Simulation summary

Within r2SCAN+rVV10, the Y$_2$HgSe$_4$ (0 1 0) surface [P2/c] is found to have an ionization energy of 6.23 eV.

Within DFT (r2SCAN), the (100) surface of TbBS3 [Pna21] (remark: 4f levels left out) is found to have an ionization energy of 5.92 eV.

the brannerite-type magnesium metavanadate (0 0 1) surface was studied in DFT (r2SCAN), where its ionization energy equals 7.42 eV.

the CoRh$_3$O$_6$ (0 0 1) surface [P2$_1$] (NSP calculation) was studied in DFT (r2SCAN), where its ionization energy equals 5.02 eV.

Within r2SCAN+rVV10, the (001) surface of PtInCl7 [C222] is found to have an ionization energy of 7.92 eV.

The (0001) surface of PdO2 [P-3m1] was studied in rev-vdW-DF2, where its ionization energy equals 7.61 eV.

Within r2SCAN+rVV10, the LiCe$_2$N$_3$ (1 0 3) surface [Immm] is found to have an ionization energy of 3.25 eV.

Within DFT (r2SCAN), the Ra$_2$BaTiO$_5$ (1 1 0) surface [P4mm] is found to have an ionization energy of 4.23 eV.

Within DFT (r2SCAN), the Tl$_2$SnO$_3$ (1 0 0) surface [Cmcm] is found to have an ionization energy of 4.64 eV.

the Ba$_2$AuO$_2$Br (0 1 1) surface [Immm] was studied in r2SCAN+rVV10, where its ionization energy equals 4.26 eV.

Within vdW-DF-cx, the SrSeCl (2 0 $\bar{1}$) surface [C2/m] is found to have an ionization energy of 4.73 eV.

the pyrite platinum diphosphide (1 0 0) surface was studied in r2SCAN+rVV10, where its ionization energy equals 5.64 eV.

Within r2SCAN+rVV10, the Mg$_2$BeCl$_6$ (0001) surface [P$\bar{3}$1m] is found to have an ionization energy of 8.38 eV.

the BeUO$_4$ (1 1 0) surface [Cmcm] was studied in r2SCAN+rVV10, where its ionization energy equals 7.57 eV.

the Tl$_2$MgS$_2$ (0001) surface [P$\bar{3}$m1] was studied in r2SCAN+rVV10, where its ionization energy equals 4.54 eV.

Within r2SCAN+rVV10, the PbMgI$_4$ (1 0 0) surface [P2/m] is found to have an ionization energy of 6.29 eV.